Calculated properties

DFT (r2SCAN) run on low-density a-InGaZnO4 (ρ = 4.75 g/cm³), In atom (bonded to 5 O; to 6 O without the defect; 2.55 Å from the defect) at interstitial H (charge -1; as a hydroxyl; nearest metals In at 2.5 Å, Zn at 2.6 Å, In at 2.8 Å, Zn at 2.8 Å and Zn at 2.8 Å) (remark: such values missed their lab check, which had only other elements; a learned potential made the glass; metals trap two of the electrons, and in HSE06 such forms are almost never as stable as charge +1; includes a lasting rearrangement of the glass) finished: C_Q (e²qQ/h) of ¹¹⁵In = -284 MHz, EFG asymmetry parameter η = 0.07
transition-state theory on r²SCAN+rVV10 run on single Cu adatom on bare α-quartz SiO2(0001), closed by siloxane bridges (remark: this method missed its lab check on barriers; the prefactor is assumed, and may be tenfold off; only a scale, as the barrier is under 3 kT) finished: jump rate per path in the next-easiest direction after the easiest at 100 °C = 4.1e+11 s⁻¹, jump rate per path in the next-easiest direction after the easiest at 250 °C = 1.3e+12 s⁻¹, jump rate per path in the next-easiest direction after the easiest at 400 °C = 2.7e+12 s⁻¹
r²SCAN ΔSCF on r²SCAN+rVV10 geometries run on (2×2)-O/Ru(0001) (0.25 ML, hcp hollow), surface Ru atom (bonded to 9 Ru, and to Cl of the adsorbate; 1.2 Å below the adsorbate-free surface's top heavy atom; one of 3 alike) beside intact adsorbed Si2Cl6, surface coverage 0.99 nm⁻² (remark: its lab check passed, but had no case like this; at best metastable, as a reacted form is lower) finished: binding energy E_b of the ruthenium 3d5/2 level with respect to the Fermi energy after calibration to one experimental line = 279.69 eV, XPS chemical shift of Ru 3d5/2 from the substrate component = -0.31 eV, initial-state contribution to the Ru 3d5/2 core-level shift relative to the substrate peak = -0.27 eV, final-state (screening) contribution to the Ru 3d5/2 binding energy shift from the substrate line = -0.04 eV
DD-r²SCAN run on monoclinic HfO4Zr (#7), vacancy–Ga defect pair (V(O)–Ga(Hf)), ordered phase of the alloy, minimum-energy defect configuration at each q (remark: the supercell may bias an open shell's anisotropy; not checked against measurements) finished: change in formation energy per unit tensile biaxial strain in the (001) plane for charge state +2 with the Fermi level at the valence band maximum = 106 meV/%, strain coefficient of the formation energy for uniaxial stress along [100], tension positive, charge state q = +2, E_F = VBM = 3 meV/%
ωB97M-V//ωB97X-D3(BJ) run on gas-phase reaction SiH2Cl2 + (CH3)2NNH2 → SiHCl2NHN(CH3)2 + H2 (remark: this method missed its lab check on activation energies) finished: activation enthalpy ΔH‡ at 298 K for the singlet pathway from isolated reactants = 136.8 kJ mol⁻¹
a collision-limit estimate on PBE0-D3(BJ) run on gas-phase reaction Ru(CO)4(PH3) → Ru(CO)3(PH3) + CO (remark: not checked against measurements) finished: upper bound on log10(k∞/s⁻¹) at 200 °C = 1.8, upper bound on log10(k∞/s⁻¹) at 300 °C = 4.6, upper bound on log10(k∞/s⁻¹) at 400 °C = 6.6
ωB97X-D3(BJ) run on gaseous Ni(CO)3(NCMe), name: (acetonitrile)tricarbonylnickel finished: Hirshfeld charge of the nickel atom = -0.07 e, net charge on each carbonyl ligand from Hirshfeld population analysis = -0.03 e, Hirshfeld charge on the acetonitrile ligand = 0.18 e
PW6B95-D3(BJ)//ωB97X-D3(BJ) run on gas-phase reaction HN(CH3)2 + cyclo[OSiH2OSiH2OSiH2OSiH2] → CH3N(CH3)SiH2OSiH2OSiH2OSiH2OH, second reactant: a molecular model of a siloxane ring of four Si; surface modeled: silica (remark: not checked against measurements) finished: ΔH_r(T = 298 K) = 34.7 kJ mol⁻¹
optB88-vdW//r²SCAN+rVV10 run on 2×1 reconstruction of Si(100) with one NH2 and one H coadsorbed on each dimer and NH2 at the same end of every dimer in a row, reaction NH2* + aniline → NHPh* + NH3, simulation cell cross-section 1.18 nm² (remark: not checked against measurements) finished: ΔE, separated reactants → adsorbed products = -0.65 eV, ΔE, separated reactants → separated products = -0.27 eV, energy cost of desorbing the volatile by-product = 0.38 eV
DFT (r2SCAN) run on tetragonal B2BaIr2 (#139), r²SCAN geometry finished: v_F (Fermi-surface average) = 5.86 ×10⁵ m/s
ωB97M-V/C-PCM//B3LYP-D4 with no outer waters run on the aqueous equilibrium [Ge(OH)6]²⁻ + C6H6O2 ⇌ [Ge(C6H4O2)(OH)4]²⁻ + 2 H2O, ligand, in any protonation state: catecholate (remark: not checked against measurements, and ωB97M-V/SMD's mean absolute error on binding constants is 8.1 log units) finished: log K value for the reaction at 25 °C = 15.5
ωB97M-V//ωB97X-D3(BJ) run on gas-phase oxidative-addition reaction [Ir(acac)(CO)] + CH4 → [IrH(acac)(CH3)(CO)], acac: acetylacetonate (remark: this method missed its lab check on activation energies) finished: enthalpy of the singlet transition state for step 2 of 2 relative to the separated reactants at 298 K = -83.6 kJ mol⁻¹
DFT (r2SCAN) run on cubic Cu (#225), free-standing 4.05 nm thick (110) film, 32-layer slab (remark: this method missed its lab check on elements' work functions) finished: Φ = 4.35 eV
r²SCAN+rVV10 run on bare TiN (100) substrate, surface N atom (bonded to 5 Ti, and to Ti of the adsorbate; 0.1 Å above the adsorbate-free surface's top heavy atom) beside intact adsorbed TiCl4, surface coverage 0.86 nm⁻² finished: length of the shortest nitrogen–titanium bond = 2.05 angstrom, N-Ti bond length (max) = 2.19 angstrom, length of the N-Ti bond to the adsorbed species = 1.95 angstrom
DFT-LDA run on Hf0.5Zr0.5O2 in space group Pca2₁ (No. 29), film orientation (111), biaxial strain +2%, alloy model: one Hf16Zr16O64 SQS, domain state: single, tensor axes: 1 = long axis, 3 = P direction from the fluorite reference (remark: not checked against measurements) finished: stiffness coefficient C11 = 359 GPa, stiffness coefficient C22 = 391 GPa, stiffness coefficient C33 = 382 GPa, stiffness coefficient C23 = 124 GPa, stiffness coefficient C13 = 106 GPa, stiffness coefficient C12 = 135 GPa
LDA on r²SCAN+rVV10 geometries run on Pca2_1 Hf0.5Zr0.5O2 (001) slab in vacuum (6 cation layers), polar axis c, Hf and Zr in alternate planes, 1×2 cell, with 2 × (OH⁻ added on the positive face and H⁺ added on the negative face), doped with 1 Si for Hf per 53 Å² cell, dopants in the middle layers (remark: not checked against measurements; the doped film is only metastable; sensitive to the arrangement of H; its sign can depend on which middle layer the dopants took) finished: change in vacuum-level offset upon doping (positive-polarization face minus negative-polarization face) = 1.02 eV
LAK on r²SCAN geometries run on amorphous indium gallium zinc oxide with an atomic ratio of In:Ga:Zn = 3:1:2, O atom (bonded to 2 In, 1 Ga and 1 Zn at 1.82 to 2.31 Å), defect-free quenched configuration #5 (remark: such values missed their lab check; a learned potential made the glass) finished: ¹⁷O quadrupolar coupling constant C_Q = 2.79 MHz
LAK on r²SCAN geometries run on a-Ga-Zn-O (cation ratio Ga:Zn = 5:1), O atom (neighbours Ga at 1.88 Å (which has 4 O), Ga at 1.92 Å (3 O), Ga at 1.92 Å (5 O); 2.74 Å from the defect) at an O vacancy (charge +1; the missing O was bonded to 2 Ga and 1 Zn; nearest metals Ga at 1.6 Å, Zn at 2.0 Å, Ga at 2.5 Å, Ga at 2.8 Å and Ga at 3.2 Å) (remark: a learned potential made the glass; this form is never the stable one in HSE06) finished: atomic s spin population ρ_s in the PAW sphere = 0.008 electrons, p-electron spin moment of the atom within its PAW sphere = 0.055 electrons
ωB97M-V/SMD//B3LYP-D4 run on fourth transition state in the aqueous cleavage of the Ge-Ge bond of GeHF2-GeH3 (a cluster model of germanium) by HF2⁻, 3 further explicit waters, etchant at 1 mol/L, associative path; at this point: 2 H transfers finished: IAO-derived charge of the germanium center = 1.64 e, IAO charge on the leaving Ge = -0.31 e
r²SCAN on r²SCAN+rVV10 geometries run on Mo(110) with half a monolayer of O adsorbed at three-fold hollows in a (2×1) pattern, O atom (bonded to C; O-C 1.14 Å; one of 3 alike) of intact adsorbed Mo(CO)6, surface coverage 0.89 nm⁻² (remark: at best metastable, as a reacted form is lower) finished: O Bader charge (ground state) = -1.13 e, final-state partial charge on O from Bader analysis, including the charge of the core hole = -0.71 e, gain in QTAIM electron population of the adsorbate due to the core hole (exaggerates the charge transfer) = 0.69, max–min spread in initial-state O 1s chemical shifts among like atoms = 0.08 eV
r²SCAN + harmonic transition-state theory run on oxygen vacancy (V_O) close to the interface between amorphous HfO2 and amorphous InGaZnO4, 1.1 Å into the amorphous HfO2 from interface 1, total charge +2, reaction: H in the O vacancy + H on a nearby anion → the vacancy + H2 (remark: one path at one site in one model; only H's modes are counted; no tunnelling; not checked against measurements) finished: forward kinetic isotope effect, k_H/k_D, at 125 °C = 2.1, forward kinetic isotope effect, k_H/k_D, at 400 °C = 1.7
DFT (PBEsol) run on orthorhombic Si2Ti (#70), C54, lattice parameters b < a < c, under purely uniaxial tensile stress in the [110] direction finished: true axial stress σ_t under 1% tensile strain = 2.94 GPa, true axial stress σ_t under 2.5% tensile strain = 7.03 GPa, true axial stress σ_t under 5% tensile strain = 12.9 GPa, true axial stress σ_t under 7.5% tensile strain = 17.6 GPa, true axial stress σ_t under 10% tensile strain = 21.1 GPa, true axial stress σ_t under 12.5% tensile strain = 23.6 GPa
r²SCAN+rVV10 run on Mg-doped anatase TiO2 (1 Mg substituting for Ti and 1 interstitial Mg per 8 formula units), most stable arrangement identified, cell fully relaxed at 0 GPa (remark: this method missed its lab check; these methods wrongly put other TiO2 phases below rutile) finished: total energy with respect to the rutile phase = -37.3 meV per formula unit
DFT (r2SCAN) run on orthorhombic NiSi (#62), He in an interstitial position (He(i)), preferred site, He with 4 Si and 6 Ni as neighbors, referenced to gas-phase He (remark: not checked against measurements) finished: solution energy without ZPE correction = 3.97 eV, zero-point-corrected energy of solution ΔE_sol = 4.10 eV